Calculated properties

According to LAK on r2SCAN geometries, a Ga atom (bonded to 4 O; 2.87 Å from the defect) at interstitial H (charge -1; as a hydroxyl; nearest metals Zn at 2.5 Å, Zn at 2.5 Å, In at 2.6 Å, Ga at 2.7 Å and Ga at 2.9 Å) in low-density amorphous InGaZnO4 (5.53 g/cm³) (remark: such values missed their lab check; a learned potential made the glass; metals trap two of the electrons, and in HSE06 such forms are almost never as stable as charge +1) has a quadrupole coupling C_Q of ⁷¹Ga of -14.3 MHz.